Computed values

ωB97M-V/C-PCM//B3LYP-D4 with no outer waters run on aqueous half-reaction [MoOF5]²⁻ + H⁺ + e⁻ ⇌ [MoF5(OH)]²⁻ (remark: the same calculation in ωB97M-V/SMD missed its lab check) finished: standard reduction potential vs SHE = -0.23 V
LC-ωPBE-D3(BJ)/SMD//B3LYP-D4 with no outer waters and a literature proton hydration energy run on the aqueous half-reaction [MnO3(OH)] + e⁻ ⇌ [MnO3(OH)]⁻ (remark: the same calculation in ωB97M-V/SMD missed its lab check; the method's mean absolute error on like measurements is 0.44 V) finished: standard reduction potential vs SHE = 1.94 V
LC-ωPBE-D3(BJ)/SMD//B3LYP-D4 with no outer waters and a literature proton hydration energy run on aqueous half-reaction [Co(CH2N5)(H2O)5]²⁺ + e⁻ ⇌ [Co(CH2N5)(H2O)5]⁺, ligand, in any protonation state: 5-aminotetrazolate (remark: the same calculation in ωB97M-V/SMD missed its lab check; the method's mean absolute error on like measurements is 0.44 V; a ligand is largely a radical, so the oxidation state is only formal) finished: standard reduction potential vs SHE = 1.54 V
LC-ωPBE-D3(BJ)/SMD//B3LYP-D4 with no outer waters and a literature proton hydration energy run on aqueous half-reaction [AsO(OH)3] + 2 e⁻ ⇌ [AsO2(OH)]²⁻ + H2O (remark: the same calculation in ωB97M-V/SMD missed its lab check; the method's mean absolute error on like measurements is 0.44 V) finished: standard reduction potential vs SHE = -0.63 V
PBE0-D3(BJ)/SMD//B3LYP-D4 with 12 explicit outer waters run on the aqueous half-reaction [RuO(H2O)5]²⁺ + H⁺ + e⁻ ⇌ [Ru(OH)(H2O)5]²⁺ (remark: the method's mean absolute error on like measurements is 0.19 V) finished: standard reduction potential vs SHE = 1.08 V
r2SCAN-D4/SMD//B3LYP-D4 with no outer waters and a literature proton hydration energy run on aqueous half-reaction [VOF3(H2O)2] + e⁻ ⇌ [VOF3(H2O)]⁻ + H2O (remark: the same calculation in ωB97M-V/SMD missed its lab check; the method's mean absolute error on like measurements is 0.26 V) finished: standard reduction potential vs SHE = 0.40 V
ωB97M-V/C-PCM//B3LYP-D4 with no outer waters run on aqueous half-reaction [Sn(OH)4(H2O)2] + 2 H⁺ + 2 e⁻ ⇌ [Sn(OH)2(H2O)] + 3 H2O (remark: the same calculation in ωB97M-V/SMD missed its lab check) finished: standard reduction potential vs SHE = 0.29 V
PBE0-D3(BJ)/SMD//B3LYP-D4 with no outer waters and a literature proton hydration energy run on aqueous half-reaction [CrF(H2O)5]²⁺ + e⁻ ⇌ [CrF(H2O)5]⁺ (remark: the same calculation in ωB97M-V/SMD missed its lab check; the method's mean absolute error on like measurements is 0.38 V) finished: standard reduction potential vs SHE = -0.14 V
PBE0-D3(BJ)/SMD//B3LYP-D4 with no outer waters run on aqueous [TeO(OH)5]⁻/[TeO2(OH)]⁻ redox couple (reduction consumes 2 H⁺ and 2 e⁻ and releases 3 H2O) (remark: the same calculation in ωB97M-V/SMD missed its lab check; the method's mean absolute error on like measurements is 0.38 V) finished: standard reduction potential vs SHE = 1.04 V
ωB97M-V/SMD//B3LYP-D4 with no outer waters and a literature proton hydration energy run on the aqueous half-reaction [Sn(OH)3(H2O)3]⁺ + 2 e⁻ ⇌ [Sn(OH)3]⁻ + 3 H2O (remark: this method missed its lab check; the method's mean absolute error on like measurements is 0.49 V) finished: standard reduction potential vs SHE = 0.15 V
DLPNO-CCSD(T)/CBS//B3LYP-D4 plus ωB97M-V/SMD solvation with no outer waters and a literature proton hydration energy run on aqueous half-reaction [Au(C2O4)(OH)(H2O)] + 2 e⁻ ⇌ [Au(C2O4)(OH)]²⁻ + H2O, ligand, in any protonation state: oxalate (remark: the same calculation in ωB97M-V/SMD missed its lab check; the method's mean absolute error on like measurements is 0.29 V) finished: standard reduction potential vs SHE = 0.96 V
ωB97M-V/SMD//B3LYP-D4 with 12 explicit outer waters plus a DLPNO-CCSD(T) correction found without them run on electrode reaction [SnF3(H2O)3]⁺ + 2 e⁻ = [SnF3]⁻ + 3 H2O in water (remark: the method's mean absolute error on like measurements is 0.09 V) finished: standard reduction potential vs SHE = -0.02 V